formula	case	functional	remark	result
α-cristobalite SiO2(101) with 4.9 F per nm²	ligand transfer F* + SiCl4 → Cl* + SiFCl3, which hands Cl to a top Si atom (originally bonded to 3 O and 1 F), 1.63 nm² cell	r2SCAN+rVV10	this method missed its lab check on barriers	barrier height measured from the adsorbed state 2.12 eV; TS energy relative to separated reactants 1.75 eV; activation energy of the reverse reaction, measured from the adsorbed products 2.15 eV; effective activation energy Ea,eff (largest uphill climb from any state to a later one, desorption included) 2.12 eV
clean (100)-oriented TiN surface	reaction Hf(NMe2)4 → C8H23HfN4* + H* (by C-H scission, on the surface's metal atoms; Hf(NMe2)4 = tetrakis(dimethylamido)hafnium) at a full inhibitor layer of 3-hexyne (bound by hexyne → C6H9* + ½ H2; 2.8 per nm²), 1.78 nm² supercell	r2SCAN+rVV10	not checked against measurements; from a constrained structure, not a true saddle; its electronic state is in doubt	barrier height measured from the adsorbed state 1.69 eV
GaN (10-10) surface, otherwise clean	reaction H* + H* → H2(g) (recombinative desorption) at two bonded surface atoms (Ga-H and N-H), 1.32 nm² surface cell	r2SCAN+rVV10	this method missed its lab check on barriers	Ea 2.47 eV; reverse reaction barrier relative to the adsorbed product state 0.70 eV
F-covered Pt(111) (0.9 F atoms per nm² on the terrace)	etch step *PtF5 + *F → PtF6(g) (the Pt is an adatom, and takes F from the terrace), 1.07 nm² surface cell	r2SCAN+rVV10	not checked against measurements; a higher saddle may lie on the way; a lower path may exist; its electronic state is in doubt; other bonds change too	Ea 0.87 eV; activation energy of the reverse reaction, measured from the adsorbed products 0.77 eV
Si0.5Ge0.5(100)-(2×1) surface, each dimer atom capped by one Cl	etch step (*Ge)GeCl3 + Cl(g) → *Ge• + GeCl4(g) (Cl• breaking the last Ge-Ge back bond; once the site has reacted with 2 Cl2), Ge site with initial bonds d(Ge–Cl) = 2.17, 2.17 and 2.18 Å, d(Ge–Ge) = 2.57 Å, A_cell = 1.22 nm²	HSE06-D3(BJ)//r2SCAN+rVV10	this method missed its lab check on barriers; a lower path may exist; includes the strain of a crowded layer; one random arrangement of the alloy; semilocal DFT tends to lower or remove radicals' barriers	barrier height measured from the adsorbed state 0.47 eV; activation energy of the reverse reaction, measured from the adsorbed products 3.72 eV; effective activation energy Ea,eff (largest uphill climb from any state to a later one, desorption included) 0.47 eV
amorphous Al2O3 with 7.2 OH per nm²	reaction O-H* + Si2H6 → O-SiH3* + SiH4, 1.11 nm² cell	HSE06-D3(BJ)//r2SCAN+rVV10	r2SCAN+rVV10 missed its lab check on barriers; includes a surface proton's move; one patch of a glass that a learned potential made; other bonds change too; the slab has a lower form	barrier height measured from the adsorbed state 0.91 eV
(2×1) Si(100) with F on every dimer atom, one each	etch step (*Si)2GeF2 → the surface without it + GeF2(g) (GeF2 leaving; once the site has reacted with 1 F2; Ge in place of the reacting Si atom), 1.18 nm² surface cell	HSE06-D3(BJ)//r2SCAN+rVV10	r2SCAN+rVV10 missed its lab check on barriers	Ea 2.11 eV; activation energy of the reverse reaction, measured from the adsorbed products 0.28 eV; effective activation energy Ea,eff (largest uphill climb from any state to a later one, desorption included) 2.41 eV
4H-SiC(0001) with single-bilayer steps and hydrogen passivation everywhere but the reaction site	reaction SiF4(g) → SiF3* + F* (dissociative adsorption; SiF3 goes to the C atom and F to the Si atom) at an atom of a step's edge and a top atom bonded to it (bare C and bare Si), 2.62 nm² surface cell	ωB97M-V//r2SCAN+rVV10	r2SCAN+rVV10 missed its lab check on barriers	ΔE‡ (from the adsorbed state) 0.05 eV; transition state energy with respect to the isolated reactants -0.36 eV; reverse barrier height Eb,rev 2.39 eV; energetic span δE, max(Ej − Ei) with state j after state i 0.05 eV
(110)-oriented germanium in which every top surface atom carries one H atom	etch step (*Ge)(*GeH)2GeH + HF(g) + HF(g) → (*Ge)(*GeH)2GeF + HF(g) + H2(g) (HF replacing H, with a second HF as the proton's relay), 1.36 nm² surface cell	r2SCAN+rVV10	this method missed its lab check on barriers	barrier height ΔE‡ above the adsorbed pre-reaction complex 1.23 eV; barrier height relative to the separated reactants 0.70 eV; activation energy of the reverse reaction starting from the adsorbed products 1.61 eV
β-Si3N4(0001) bearing 6.0 NH2 groups and 6.0 NH groups per nm²	reaction N-SiH2Cl* + N2H4 → N-SiH2(NHNH2)* + HCl (co-reactant's ligand exchange; following N-H* + SiH2Cl2 → N-SiH2Cl* + HCl; the grafted Si is bonded to one NH of the surface), 1.50 nm² surface cell	ωB97M-V//r2SCAN+rVV10	r2SCAN+rVV10 missed its lab check on barriers	ΔE‡ (from the adsorbed state) 0.56 eV; transition state energy with respect to the isolated reactants 0.11 eV
AlN(10-10), with one F on each top Al and one H on each top N	etch step *AlF + *NH + HCl(g) → *AlF-Cl + *NH-H (HCl splitting its H-Cl bond over AlF and NH), 0.93 nm² cell	HSE06-D3(BJ)//r2SCAN+rVV10	not checked against measurements	barrier height ΔE‡ above the adsorbed pre-reaction complex 2.25 eV; barrier height relative to the separated reactants 1.83 eV; back-reaction barrier 0.26 eV
H-covered In0.5Ga0.5P(001)-2×2	reaction GaCH3(g) + H* → GaH(CH3)* (insertion in a surface bond) at a surface P atom, one H on each dimer, 1.28 nm² cell	rev-vdW-DF2//r2SCAN+rVV10	not checked against measurements; one random arrangement of the alloy	ΔE‡ (from the adsorbed state) 0.53 eV; transition state energy with respect to the isolated reactants -0.20 eV; reverse barrier height Eb,rev 1.12 eV
amorphous MoO3 with 4.1 OH per nm² (a model of molybdenum's native oxide)	reaction C4H9S* → C4H8 + SH* at a full inhibitor layer of butanethiol (bound by BuSH + OH* → C4H9S* + H2O; 4.1 per nm²), 1.46 nm² cell	rev-vdW-DF2//r2SCAN+rVV10	r2SCAN+rVV10 missed its lab check on layers' densities and losses; its electronic state is in doubt; may be too low, as electrons probably enter the slab's coarsely sampled conduction band; one patch of a glass that a learned potential made	Ea 2.04 eV
fluorinated rutile SnO2(110), with 9.3 F per nm²	ligand transfer F* + AlCl(CH3)2 → CH3* + AlFCl(CH3), which hands CH3 to a top Sn atom (originally bonded to 5 O and 1 F), 1.29 nm² cell	HSE06-D3(BJ)//r2SCAN+rVV10	r2SCAN+rVV10 missed its lab check on barriers; a barrierless path may exist; a higher saddle may lie on the way; a lower path may exist; its electronic state is in doubt; much of the barrier may be the way back from a partly reacted state; other bonds change too; sensitive to the slab's thickness; the path was followed in a higher electronic state	forward activation energy, relative to the initial state (IS) 1.93 eV
a-HfO2 with an OH site density of 6.7 sites/nm²	reaction BuNH2 → C4H10N* + H* (by N-H scission; BuNH2 = butylamine), 1.19 nm² supercell	HSE06-D3(BJ)//r2SCAN+rVV10	r2SCAN+rVV10 missed its lab check on barriers; a lower path may exist; one patch of a glass that a learned potential made	barrier height measured from the adsorbed state 1.29 eV; TS energy relative to separated reactants -0.28 eV
NiAl(110) with 6.5 Cl per nm² on its terrace	etch step *AlCl + *Cl → AlCl2(g) (the Al is an adatom, and takes Cl from the terrace), 0.92 nm² cell	RPBE//r2SCAN+rVV10	not checked against measurements	Ea 0.02 eV; activation energy of the reverse reaction, measured from the adsorbed products 0.33 eV